With rev-vdW-DF2 on r²SCAN+rVV10 geometries, we obtain for the reaction Ge-S + H2O → Ge-OH + H-S of one molecule with one Ge-S bond in non-crystalline GeS2 (averaged over 3 representative bonds) (remark: barely checked against measurements; a learned potential made the glass; probably about 0.2 eV too low, to judge by coupled cluster on molecules; a higher saddle may lie on the way; at some sites a higher saddle may lie on the way; at some sites it includes the molecule's move from another atom, where it may react more easily) an Ea (from the molecule's lowest state next to the bond) of 0.88 eV.
Calculations on the decomposition of adsorbed Al(CH3CH(CH2)CH3)2I to adsorbed Al(CH3CH(CH2)CH3)2 and adsorbed I on Al3Sc(111) terminated by both Al and Sc with harmonic transition-state theory on r²SCAN+rVV10//rev-vdW-DF2 (remark: the same calculation in rev-vdW-DF2 missed its lab check on barriers) yield a log10 of the reverse rate coefficient in s⁻¹ per surface site at 300 °C, for unit coverages of the reacting species of 9.5 and a log10 of the reaction probability per gas-surface collision at 300 °C of 0.0.
With spin-polarized r²SCAN+rVV10 on geometries relaxed without spin, we obtain for a shorted capacitor of tetragonal (P4mm) PbTiO3 (001) between RuO2-ended SrRuO3(001) electrodes (17 cation planes thick, ending in PbO, at -2% biaxial strain, cubic perovskite SrRuO3 strained to fit the film, abrupt single-domain model) (remark: the same calculation in r2SCAN+rVV10 missed its lab check; sensitive to spin; carriers spilled into the film in r2SCAN+rVV10, so barriers and fields reflect a pinned band edge, not the interface; includes any change in the interface's bonding) an n-type SBH difference between polarization states (away from minus toward the electrode) of 1.67 eV.
Calculations on the reaction HBr(g) → HBr(surface, split or whole) on initially clean α-Al2O3(0001) surface after adsorption of 5.1 HBr molecules per nm² (periodic surface cell, 1.37 nm² in area) with HSE06//r²SCAN+rVV10 (remark: not checked against measurements) yield an average reaction energy from zero to this coverage of -1.82 eV and a ΔEr averaged over the coverage interval starting at 2.9 nm⁻² and ending at this coverage of -1.66 eV.
Calculations on the first transition state in the aqueous cleavage of the Si-C bond of SiF3-CH3 (a cluster model of a low-k organosilicate) by H3PO4 (3 further explicit waters, etchant at 1 mol/L, associative path; at this point: Si-O forms) with ωB97M-V/SMD//B3LYP-D4 yield a Si-C WBO (bond to leaving group) of 0.83, an IAO net charge q(Si) of the central atom of 1.95 e, a net atomic charge of the leaving C from IAO population analysis of -0.94 e and a forming-bond Si–O Wiberg index of 0.23.
Calculations on the reaction Si-CH3 + HBr → Si-Br + CH4 of one molecule with one Si-CH3 bond in amorphous organosilicate dielectric (SiCOH) averaging 0.67 methyl groups per silicon atom (simulated as Si27C18O45H54) (initial state with the molecule beside one typical 1.83 Å bond, which joins the target Si (neighbors: 3 O, 1 C) to the leaving C (neighbors: 3 H, 1 Si, angles to this bond 109°, 110° and 113°)) with r²SCAN+rVV10 (remark: the glass is a bond-switching model) yield a Bader charge on the attacked Si atom of 3.15 e, a q_Bader(leaving C) of -0.83 e, an atoms-in-molecules (AIM) net charge of the molecule's bromine of -0.25 e and a Bader charge on the transferred H atom of 0.24 e.
With r²SCAN+rVV10, we obtain for the etch step (*Si)2(*SiBr)SiBr + Br2(g) → (*Si)(*SiBr)SiBr2 + *SiBr (Br2 breaking the Si-Si back bond) on Si(100)-(2×1), with one Br on each dimer atom (1.18 nm² cell) (remark: this method missed its lab check on barriers; a lower path may exist) an Ea from the adsorbed state of 2.07 eV, an energy of the TS referenced to the separated reactants of 1.83 eV, a reverse activation barrier, Ea,rev of 1.90 eV and an overall activation barrier (maximum energy increase from any state to a subsequent one) of 2.07 eV.
With transition-state theory on r²SCAN+rVV10, we obtain for the reaction [C2H5O]* + Ru(PhEt)(Et-chd) → [C2H5O]Ru(PhEt)* + Et-chd (Ru(PhEt)(Et-chd) = (1-ethyl-1,4-cyclohexadiene)(ethylbenzene)ruthenium) at a full inhibitor layer of ethanol (bound by EtOH → C2H5O* + ½ H2; 6.7 per nm²) on pristine TiN(100) (1.78 nm² periodic slab, gas held at 10 Pa) (remark: not checked against measurements; from a constrained structure, not a true saddle; its electronic state is in doubt; the final products' energy is unknown; with estimated vibrations) a base-10 logarithm of the per-site net rate in s⁻¹ at 150 °C, assuming no competing reactions of -64.5, a base-10 logarithm of the per-site net rate in s⁻¹ at 250 °C, assuming no competing reactions of -52.4 and a base-10 logarithm of the per-site net rate in s⁻¹ at 350 °C, assuming no competing reactions of -44.2.